Ag2AlF6 in P2_1/c, No. 14, (010) slab, half a plane of F termination above F, F, Ag, Al, Ag, F, F, 2 F and F; r2SCAN; tensile surface stress averaged over directions -0.2 N/m
Ca5MgIn6 in Immm, No. 71, (100) slab, Ca5MgIn6 termination above Ca5MgIn6; r2SCAN; tensile surface stress averaged over directions 0.6 N/m
BaMn4O8 in I4/m, (001) surface, ending in BaMn4O8 over BaMn4O8; r2SCAN; tensile surface stress averaged over directions -0.8 N/m
ε-Cu3Sn in Cmcm, (110) surface, ending in half a plane of Cu over Cu (out of CuSn), CuSn, 2 Cu, Sn (out of CuSn), half a plane of Cu and CuSn; r2SCAN; tensile surface stress averaged over directions 1.4 N/m